Q: What does r2SCAN molecular dynamics give for the recoil ejection of N from the surface of initially bare Cu(110), then modified (added N: 16.7 per nm²) (kick along the outward normal to the N atom, which has 4 N-Cu bonds to the surface and lies 0.05 Å below the highest atom, 0.72 nm² cell at 0 K, one trajectory after a recoil of 6.146 eV)?
A: The normal translational energy E_n of N at time 102.19 fs is 0.16 eV.